Simulation summary

Task: estimate the rev-vdW-DF2 result for Ge2SSe (space group P21/m) (+4.5% shear strain between [100] and [010]).
Answer: average nearest-neighbor distance ⟨d_NN⟩ 2.488 Å, smallest first-neighbour distance of selenium 2.564 Å and largest Se–ligand distance in the first coordination shell 2.597 Å

Task: estimate the r2SCAN result for PtHg3Se3Te (space group P4/mmm, No. 123) (in the PtPb3Se3Te lattice).
Answer: average nearest-neighbor distance ⟨d_NN⟩ 2.951 Å and average distance from the Hg site to its 6 nearest neighbors 3.010 Å

Task: estimate the PBEsol result for a 2D form of MoSeTe (biaxial in-plane strain ε = +1%).
Answer: average nearest-neighbor distance ⟨d_NN⟩ 2.593 Å, separation of the outermost nuclei along the surface normal 3.448 Å, smallest first-neighbour distance of tellurium 2.702 Å and largest Te–ligand distance in the first coordination shell 2.702 Å

Q: What does PBEsol give for Hf2ZrNbO8 (space group P-4m2, No. 115) (+1% (110) biaxial strain, out-of-plane dimension fixed)?
A: The average nearest-neighbor distance ⟨d_NN⟩ is 2.058 Å, the smallest first-neighbour distance of oxygen is 2.041 Å and the largest O–ligand distance in the first coordination shell is 2.628 Å.

Q: What does PBEsol give for Si3N4 (space group Fd-3m, No. 227) (in the Ge3N4 lattice)?
A: The average nearest-neighbor distance ⟨d_NN⟩ is 1.931 Å and the average distance from the Si site to the atoms in its nearest-neighbour shell is 1.967 Å.

Q: What does PBE+D3(BJ) give for TiSnS4 (space group P3m1, No. 156) (+2% (0001) biaxial strain, out-of-plane dimension fixed)?
A: The average nearest-neighbor distance ⟨d_NN⟩ is 2.516 Å, the smallest first-neighbour distance of tin is 2.564 Å and the largest Sn–ligand distance in the first coordination shell is 2.566 Å.

Task: estimate the PBE+D3(BJ) result for TaWMo2Se8 (space group Pmm2, No. 25) (+1.12% shear deformation between [100] and [001]).
Answer: average nearest-neighbor distance ⟨d_NN⟩ 2.539 Å, smallest first-neighbour distance of tungsten 2.536 Å and largest W–ligand distance in the first coordination shell 2.544 Å

Task: estimate the PBE result for RbLiTa2O6 (space group Amm2, No. 38) (in the KLiTa2O6 lattice).
Answer: average nearest-neighbor distance ⟨d_NN⟩ 2.023 Å and average distance from the Rb site to its 12 nearest neighbors 2.879 Å

Q: What does PBEsol give for ScN (space group P6_3mc, No. 186) (in the InN lattice)?
A: The average nearest-neighbor distance ⟨d_NN⟩ is 2.148 Å and the average distance from the Sc site to its 4 nearest neighbors is 2.161 Å.

Q: What does rev-vdW-DF2 give for WVSe2Te2 (space group P3m1, No. 156) (in the WMoSe2Te2 lattice)?
A: The average nearest-neighbor distance ⟨d_NN⟩ is 2.586 Å and the average distance from the V site to its 6 nearest neighbors is 2.593 Å.

Q: What does PBEsol give for rock-salt CsCl (space group Fm-3m, No. 225) (uniaxial [111] strain of +1%, laterally clamped)?
A: The average nearest-neighbor distance ⟨d_NN⟩ is 3.462 Å, the smallest first-neighbour distance of cesium is 3.462 Å and the largest Cs–ligand distance in the first coordination shell is 3.462 Å.

Task: estimate the r2SCAN result for β-Cu2HgI4 (space group I-42m) (+2.4% biaxial strain in the (100) plane, other dimensions held).
Answer: average nearest-neighbor distance ⟨d_NN⟩ 2.666 Å, smallest first-neighbour distance of iodine 2.631 Å and largest I–ligand distance in the first coordination shell 2.876 Å